Crystal & Space group & System & Method & Cleavage energy Ecl [J m-2] \\
\hline
LiO2Cl & P42/ncm & two-dimensional structure, 3 layers & r²SCAN+D3(BJ) & 0.35 \\
ordered GaTe0.5S0.5 & P63mc & two-dimensional structure, 1 layer & r²SCAN+D3(BJ) & 0.27 \\
BiSb3Se4Te2 & Cm & sheet, 1 layer & HSE06+D3 & 0.23 \\
InAlS3 & C2/m & two-dimensional structure, 1 layer & rVV10 & 0.34 \\
CdI2-type SiS2 & - & two-dimensional structure, 3 layers & LDA & 0.15 \\
AuHS & Aem2 & two-dimensional structure, 1 layer & r²SCAN+D3(BJ) & 0.39 \\
Pd3V2S8 & P-3m1 & two-dimensional structure, 2 layers & PET-MAD-S 1.6+D3(BJ) (machine-learned potential) & 0.63 \\
SiSe2 & P-4m2 & two-dimensional structure, 1 layer & PET-OMat-S+D3(BJ) (machine-learned potential) & 0.30 \\